DFT results

amorphous Al2O3 bearing 7.2 fluorine atoms per square nanometer, bis(ethylbenzene)molybdenum adsorbed, 2.22 nm² cell
functional: r²SCAN+rVV10
remark: one patch of a glass that a learned potential made; the slab has a lower form
d_min(C_molecule–Al_surface): 2.26 angstrom
net charge of the adsorbed molecule by Bader charge analysis: 0.10 e

clean TiN(100), reaction [C7H6O]* + Ru(tmm)(CO)3 → [C7H6O]Ru(tmm)(CO)2* + CO (Ru(tmm)(CO)3 = tricarbonyl(trimethylenemethane)ruthenium) at a full inhibitor layer of benzaldehyde (bound by benzaldehyde → benzaldehyde*; 2.2 per nm²), less one molecule per cell,, 1.78 nm² cell, gas at 10 Pa
functional: transition-state theory on r²SCAN+rVV10
remark: not checked against measurements; the separated products may be too high; with estimated vibrations
E_a,des of the gaseous product at 250 °C (Arrhenius): 0.37 eV
log10 of the pre-exponential of the product desorption step in s⁻¹ at 250 °C: 15.8
lg(k_des/s⁻¹) for gaseous product desorption, T = 250 °C: 12.2

amorphous WO3 with 4.1 OH per nm² (a model of tungsten's native oxide), carrying the product of Ru(PhEt)(Et-chd) → Ru(PhEt)* + Et-chd, H2 adsorbed, 1.46 nm² cell
functional: transition-state theory on HSE06-D3(BJ)//r²SCAN+rVV10
remark: not checked against measurements; one patch of a glass that a learned potential made; the precursor's own reaction is doubtful
log10 of the molecular desorption rate constant in s⁻¹ at 150 °C: 12.8
log10 of the molecular desorption rate constant in s⁻¹ at 250 °C: 12.9
log10 of the molecular desorption rate constant in s⁻¹ at 350 °C: 12.9
log10 of the molecular desorption rate constant in s⁻¹ at 450 °C: 12.9

non-crystalline SiO2 with 4.1 surface OH groups per square nanometer, tetrakis(dimethylamido)molybdenum adsorbed on a full inhibitor layer of bis(dimethylamino)dimethylsilane (bound by SiMe2(NMe2)2 + H* → SiC4H12N* + C2H7N; 2.1 per nm²), 1.45 nm² cell
functional: HSE06-D3(BJ)//r²SCAN+rVV10
remark: not checked against measurements; one patch of a glass that a learned potential made; the slab has a lower form
molecular ΔE_ads (negative for binding): -0.67 eV

bare copper(111), reaction C4H7O2* + H2 → nPrCOOH + H* at a full inhibitor layer of butanoic acid (bound by nPrCOOH → C4H7O2* + ½ H2; 6.1 per nm²), 1.48 nm² cell
functional: r²SCAN+rVV10
d_TS(H–O) of the bond formed in the reaction: 1.33 angstrom
H-H separation in the transition state, bond broken in the reaction: 0.96 angstrom
O-Cu interatomic distance at the TS geometry (shorter of two bonds broken in the reaction): 2.01 angstrom
oxygen–copper distance in the transition state for the longer of the two such bonds broken in the reaction: 3.00 angstrom
TS imaginary frequency (lower bound): 731 cm-1
zero-point energy correction to the transition-state energy relative to the separated reactants: 0.06 eV

bare Mo(110), Mo(CO)6 adsorbed on a full inhibitor layer of iodoethane (bound by EtI → C2H5* + I*; 2.6 per nm²), 1.54 nm² cell, gas at 10 Pa
functional: transition-state theory on r²SCAN+rVV10
remark: not checked against measurements; it binds more strongly between the inhibitors; the inhibitors move aside, over an unknown barrier; with estimated vibrations
log10 of the equilibrium fractional coverage by the intact molecule at 250 °C, ignoring reactions: -10.0

MoOF4-reacted AlN(0001) (N-H* → N-MoOF3*, HF byproduct) with an initial termination of NH2 on 3/4 and NH3 on 1/4 of the top Al sites, H2 adsorbed, 1.00 nm² cell
functional: r²SCAN+rVV10
remark: the polar slab has an unscreened field; the precursor's own reaction is doubtful; the reference surface relaxed to a lower form
change in the surface-normal dipole moment per cell on adsorption, positive if its positive end is on the vacuum side: 0.07 e Å
zero-point vibrational energy correction to E_ads: 0.07 eV
harmonic adsorption entropy at 250 °C and 1 bar: -74 J/(mol K)

amorphous MoO3 with 4.1 OH per nm² (a model of molybdenum's native oxide), carrying the product of Ru(dmbd)(CO)3 → Ru(dmbd)(CO)2* + CO, reaction Ru(dmbd)(CO)2* + H2 → Ru(dmbd)(CO)2(H2) (which leaves the surface), 1.46 nm² cell
functional: r²SCAN+rVV10
remark: not checked against measurements; one patch of a glass that a learned potential made; the precursor's own reaction is doubtful
ΔE_r for non-interacting reactants going to non-interacting products: 1.28 eV

bare tungsten(110), reaction [C4H9S]* + TaCl5 → Cl* + [C4H9S]TaCl4 at a full inhibitor layer of butanethiol (bound by BuSH → C4H9S* + ½ H2; 6.1 per nm²), less one molecule per cell,, 1.48 nm² cell, gas at 10 Pa
functional: transition-state theory on r²SCAN+rVV10
remark: not checked against measurements; from a constrained structure, not a true saddle; other bonds change too; the adsorbed precursor is ionized, so this holds only at about one per cell; the reference layer relaxed to a lower form; the top may be a constrained point on the way into the layer; with estimated vibrations
Arrhenius activation energy for reaction from the adsorbed state (400 °C): 0.88 eV
log₁₀ of the Arrhenius prefactor for the surface reaction starting from the adsorbed state, in s⁻¹, at 400 °C: 12.4
log10(k/s⁻¹) from the adsorbed state at 400 °C: 5.9

HfO2(-111) (monoclinic, hydroxylated, terminal OH 2.3/nm², bridging OH 2.3/nm²), reaction O-H* + MoO2Cl2 → O-MoO2Cl* + HCl at a full inhibitor layer of (dimethylamino)trimethylsilane (bound by SiMe3(NMe2) + H* → SiC3H9* + C2H7N; 3.1 per nm²), 1.31 nm² cell
functional: ωB97M-V//r²SCAN+rVV10
remark: not checked against measurements
ΔE_r for non-interacting reactants going to non-interacting products: 1.39 eV

H/Ge(100)-(2×1) at one H per dimer atom, reaction Ge-H* + AsH3 → Ge-AsH2* + H2, 1.28 nm² cell, gas at 10 Pa
functional: transition-state theory on ωB97M-V//r²SCAN+rVV10
remark: not checked against measurements
lg(k_des/s⁻¹) for gaseous product desorption, T = 250 °C: 12.9

bare ruthenium(0001), HfI4 adsorbed on a full inhibitor layer of bis(dimethylamino)dimethylsilane (bound by SiMe2(NMe2)2 → SiC6H17N2* + ½ H2; 1.9 per nm²), less one molecule per cell,, 1.57 nm² cell
functional: optB88-vdW//r²SCAN+rVV10
remark: not checked against measurements
molecular ΔE_ads (negative for binding): -3.64 eV